C15 NpIr2 by DFT-r2SCAN → absolute local spin moment on Np including SOC 3.32 Bohr magnetons, absolute local spin moment on Ir including SOC 0.21 Bohr magnetons, net spin magnetisation including spin-orbit coupling 3.26 μB per formula unit
Ti2Ga3Al4 (C2/m) by DFT-r2SCAN → V_zz at the Ti nucleus -2.17 ×10²¹ V/m², asymmetry parameter of the electric field gradient at Ti 0.62, Ti NQCC (absolute value) 12.9 MHz, highest nuclear quadrupole resonance frequency of titanium 2.66 MHz